Computed values

Sn3PbSeS3 (Pm-3m) was studied in rVV10 (remark: doubtful: it includes the strain energy of another functional's geometry), where its energy relative to the P4/mmm order equals -6.571 meV/atom.
Within MACE-MPA-0 (machine-learned potential), Sn₃GeSe₄ (I4/mmm) (remark: doubtful: the cells may differ in a second way, such as a distortion that only some of them made, so their differences needn't come from the stated change) is found to have an energy relative to the P4/mmm order of 0.752 meV/atom.
Nb₂CN (R3̄m) was studied in LDA (remark: doubtful: it includes the strain energy of another functional's geometry), where its energy relative to the P4/mmm order equals -23.32 meV/atom.
MgHgTe2 (R-3m) was studied in PET-MAD-S 1.6 (machine-learned potential), where its energy relative to the P4/mmm order equals 42.66 meV/atom.
ZrTi3N4 (Imma) was studied in PET-OMAD-S (machine-learned potential), where its energy relative to the P4/mmm order equals 0.289 meV/atom.
Mg₂CdZnO₄ (Cm) was studied in LDA (remark: doubtful: it includes the strain energy of another functional's geometry), where its energy relative to the P4/mmm order equals -38.87 meV/atom.
Within LAK, Zr₃TiN₄ (Imma) (remark: doubtful: it includes the strain energy of another functional's geometry) is found to have an energy relative to the P4/mmm order of 0.449 meV/atom.
CrNbN₂ (Fd3̄m) was studied in AM05 (remark: doubtful: it includes the strain energy of another functional's geometry), where its energy relative to the P4/mmm order equals 18.35 meV/atom.